First-principles data

formula  space group  system  functional  remark  result
MoClI₃  #186  -  r2SCAN+D3(BJ)  -  E_f -0.61 eV/atom
WSi  P213  -  MACE-MPA-0 (machine-learned potential)  -  Hill shear modulus 73.13 GPa; isotropic Young's modulus in the Voigt–Reuss–Hill (VRH) scheme 199.1 GPa; C11 349.6 GPa; C12 184.1 GPa; C44 67.32 GPa; ν_VRH 0.361
Sc4As2SbSe  P2/m  -  mBEEF  -  density of states within about 0.2 eV of the Fermi energy 0.284 states/eV per atom
CdCsP₃O₆  #146  -  DFT-r2SCAN  -  directional harmonic mean hole mass ⟨1/mh*⟩⁻¹ 1.110 mₑ
W₈Cu  #139  -  EAM (force field)  -  bulk modulus 266 GPa
AlAsSSe3  P1  +1.6% uniaxial strain along [010], other dimensions held  GW (G0W0 from r2SCAN)  -  calculated lowest direct bandgap 2.654 eV
C₆H₆N₄O₂  #2  (100) plane strained biaxially by +2%  HSE06+D3(BJ)  doubtful  directional harmonic mean hole mass ⟨1/mh*⟩⁻¹ 4.906 mₑ
SnCs₂Cl₅Br  #107  at the lattice parameters of Cs₂GeCl₅Br  mBEEF  doubtful  directional harmonic mean hole mass ⟨1/mh*⟩⁻¹ 1.717 mₑ